{"formula": "strontium manganese zirconium oxide Sr2MnZrO6", "sg": "Fm-3m, #225", "xc": "r2SCAN+U", "magnetization M [Bohr magnetons per atom]": 0.00}